DFT results

| compound | symmetry | case | method | remark | result |
|---|---|---|---|---|---|
| YRhZn4 | F-43m | - | DFT-LDA | - | computed band gap 0.4 eV |
| SnCu₂AgSe₄ | I4̄2m, tetragonal | neutral Se monovacancy, pure-element reservoirs, 32-atom supercell | r2SCAN meta-GGA | - | defect formation energy 1.6 eV |
| gallium niobate (GaNbO₄) | C2/m, monoclinic | - | DFT (PBEsol) | - | mean electron mass 1.73 electron masses |
| (100) Hg₂MgSSe₂ surface | Cmc2₁, orthorhombic | 12.7 Å thin film | DFT-LDA | doubtful: it includes the strain energy of another functional's geometry | surface energy 0.3 J/m² |
| In₂RaP₂ | P6₃/mmc, hexagonal | Pb replacing In, 1 out of 12 | DFT (PBEsol) | doubtful | substitution energy 1.0 eV |
| hexagonal WSi2 | P6222 | Sn substituting for Si, 1 in 18 | r2SCAN meta-GGA | - | lattice constant a 4.623 Å; lattice constant c 6.660 Å; mean distance from the doped site to its 10 nearest neighbours 2.710 Å; change in volume per atom 2.650 % |
| Al3B3As4Sb2 | P3m1 | S substituting for As (site 2 of 4), 1 in 12 | r2SCAN meta-GGA | doubtful | net spin moment of the cell 0.269 μB; largest spin moment on one atom 0.074 μB |
| Ca3FeN3 | Cmcm | (001) surface, 5.0 Å film | PBEsol+SOC | - | surface energy 0.9 J/m² |